According to HISS, trigonal Mg₃Sb₂ (on the r2SCAN+rVV10 structure) has a calculated smallest direct band-gap energy Eg,dir of 2.10 eV.
At the revPBE+D3 level, ErSi2 (P6/mmm) shows a unit-cell parameter a of 4.027 angstrom and a c of 3.772 angstrom. In experiments on ErSi2 (P6/mmm), a = 3.799, c = 4.09 Å (hexagonal, AlB2 type, Si-deficient, also given as ErSi1.7).